Computed values

α-cristobalite SiO₂(101) slab bearing 4.9 single silanols (≡Si-OH) per square nanometer of surface, band of the symmetric Si-C stretch of CH3 bonded to Si (mixed with the symmetric Si-O stretch of O bonded to two Si; one mode per cell) at the reacting site before the step O-SiMe3* + AlMe2(OiPr) → O-AlMe(OiPr)* + SiMe4 (earlier: SiMe3(NMe2) binds at O-H and loses NMe2 as HNMe2), 1.6 nm² cell
functional: PBEsol
remark: not checked against measurements; less sure, as it couples to atoms that were held; rough, from few k-points
infrared intensity (per cell, summed over both in-plane directions): 2.1 km/mol